Formula  Space group  Functional  Remark  ΔH_f [eV/atom]
orthorhombic MgCaZn3Se5  Imm2  SevenNet-l3i5 (machine-learned potential)  -  -1.00
Ru7Rh  Fm-3m  hybrid DFT (HSE06)  doubtful: it includes the strain energy of another functional's geometry  0.13
cubic TiMnRhSi  F-43m  MACE-MPA-0 (machine-learned potential)  -  -0.72
trigonal TaNb2Si2C5  P3m1  DFT-LDA  doubtful: it includes the strain energy of another functional's geometry  0.06
Cu2Ga2SeTe3  C2  vdW-DF-cx  -  -0.21
orthorhombic Be2CdS2Se  Cmc21  SCAN  doubtful: it includes the strain energy of another functional's geometry  -1.00
orthorhombic V2WSi6  C222  PET-MAD-S 1.6 (machine-learned potential)  -  -0.40
monoclinic ZnPbAsSb  Cc  DFT (PBEsol)  -  0.06